[DFT-HSE06] HgCd5SeTe5 (P3m1, trigonal), neutral Va_{Cd} defect (site 5 of 5), 36-atom supercell (remark: doubtful): calculated largest energy gap near the Fermi level = 0.661 eV, cell spin magnetic moment = 0.500 μB, maximum spin magnetic moment on a single atom = 0.073 μB
[r2SCAN+D3(BJ)] AgRbBr3 (I4/m, tetragonal): density of electronic states g(E) within roughly 0.4 eV on either side of the Fermi level = 0.236 states/eV per atom